Simulation summary

- H interstitial in low-density amorphous InGaZnO₄ (5.53 g/cm³), mean of the values at the individual sites: DD-PBE0 + transition-state theory with r2SCAN prefactors (remark: a learned potential made the glass; not checked against measurements; only 10 of 32 sites gave a value; in r2SCAN it would probably ionise first at some sites; a larger cell would probably lower r2SCAN's barrier at some sites) log₁₀ Γ (Γ in s⁻¹), minimum-barrier hop from metal-bonded H to hydroxyl, charge -1, T = 100 °C -1.3, log₁₀ Γ (Γ in s⁻¹), minimum-barrier hop from metal-bonded H to hydroxyl, charge -1, T = 250 °C 2.9, log₁₀ Γ (Γ in s⁻¹), minimum-barrier hop from metal-bonded H to hydroxyl, charge -1, T = 400 °C 5.2